[DFT (r2SCAN)] Cu₃Zn₂Ga (P3̄m1, trigonal): magnetic moment = 0.00 Bohr magnetons per atom
[DFT (r2SCAN)] ordered Na₀.₂Li₀.₈F (Cmc2₁, orthorhombic): magnetic moment = 0.00 Bohr magnetons per atom
[DFT (r2SCAN)] Rh₄Pd₆ZnSi₅ (Pm, monoclinic): magnetic moment = 0.00 Bohr magnetons per atom
[r2SCAN+rVV10] SnWO₄ (C2/c, monoclinic): magnetic moment = 0.00 Bohr magnetons per atom
[r2SCAN+rVV10] RuPt2 (P4/nmm): magnetic moment = 0.00 Bohr magnetons per atom
[DFT (r2SCAN)] Tl₂BiInS₄ (R3̄m, rhombohedral): magnetic moment = 0.00 Bohr magnetons per atom
[r2SCAN+rVV10] LuSbTe3 (R-3m): magnetic moment = 0.00 Bohr magnetons per atom
[DFT (r2SCAN)] MnFeS₂ (P3̄m1, trigonal) (remark: the magnetic order is undecided): magnetic moment = 0.25 Bohr magnetons per atom
[DFT (r2SCAN)] Al₄Si₃O₁₂ (Pnma, orthorhombic): magnetic moment = 0.00 Bohr magnetons per atom
[hybrid DFT (HSE06)] ZnSiAs₂ (P4̄m2, tetragonal): magnetic moment = 0.00 Bohr magnetons per atom
[hybrid DFT (HSE06)] LiCuO₂ (I4₁/amd, tetragonal): magnetic moment = 0.00 Bohr magnetons per atom
[r2SCAN+U] CuBeO₂ (P4₂/mmc, tetragonal): magnetic moment = 0.00 Bohr magnetons per atom
[hybrid DFT (HSE06)] K₂C₂ (I4₁/acd, tetragonal): magnetic moment = 0.00 Bohr magnetons per atom
[DFT (r2SCAN)] SrThRu8P24 (Pm-3): magnetic moment = 0.00 Bohr magnetons per atom
[DFT (r2SCAN)] TaNiPt2 (I4/mmm): magnetic moment = 0.00 Bohr magnetons per atom
[OFR2] Cr3IrN (Pm-3m): magnetic moment = 0.17 Bohr magnetons per atom
[DFT (r2SCAN)] Be2TeO5 (C2/c): magnetic moment = 0.00 Bohr magnetons per atom
[r2SCAN+rVV10] NaCl-type DyBi (remark: 4f moments left out): magnetic moment = 0.00 Bohr magnetons per atom
[r2SCAN+rVV10] LiYMg₁₈Se₂₀ (P3m1, trigonal): magnetic moment = 0.00 Bohr magnetons per atom
[r2SCANh] NaCdBSe₃ (P1̄, triclinic): magnetic moment = 0.00 Bohr magnetons per atom
[DFT (r2SCAN)] YBi3Ge3Se9S3 (R3c): magnetic moment = 0.00 Bohr magnetons per atom
[hybrid DFT (HSE06)] Hg₂NbSbO₆ (C2, monoclinic): magnetic moment = 0.00 Bohr magnetons per atom
[DFT (r2SCAN)] BaLaPd₂O₄ (P4/mmm, tetragonal): magnetic moment = 0.00 Bohr magnetons per atom
[DFT (r2SCAN)] Ti2Pt9Sn (P-3m1): magnetic moment = 0.00 Bohr magnetons per atom
[r2SCANh] CaBiGaTiO₆ (Pc, monoclinic): magnetic moment = 0.00 Bohr magnetons per atom
[r2SCAN+U] MgMn₅O₇F (R3m, rhombohedral): magnetic moment = 0.00 Bohr magnetons per atom
[DFT (r2SCAN)] MoO2 (I41/a): magnetic moment = 0.00 Bohr magnetons per atom
[r2SCAN+rVV10] MgZnSe2 (P-4m2): magnetic moment = 0.00 Bohr magnetons per atom
[DFT (r2SCAN)] BaSr₃Al₂Ir₂SbAsO₆ (P4mm, tetragonal): magnetic moment = 0.00 Bohr magnetons per atom
[DFT (r2SCAN)] GeTeO₅ (P1̄, triclinic): magnetic moment = 0.00 Bohr magnetons per atom
[DFT (r2SCAN)] Sc₇Ni₂Ga (P4₂/nmc, tetragonal): magnetic moment = 0.00 Bohr magnetons per atom
[DFT (r2SCAN)] Rh₃Zn₂Al (P3̄m1, trigonal): magnetic moment = 0.00 Bohr magnetons per atom